Calculated properties

Crystal	Space group	System	Theory	Remark	ΔE<sub>sub</sub> [eV]
triclinic In<sub>2</sub>Ga<sub>5</sub>Sb<sub>7</sub>	P1	sulfur substituting for antimony (S<sub>Sb</sub>) (site 5 of 7), 1 of 14 replaced	r2SCAN+SOC	doubtful	0.13
SnSb2Te4	R-3m	Lu substituting for Sb, 1 in 8	HSE	doubtful: it includes the strain energy of another functional's geometry	-3.53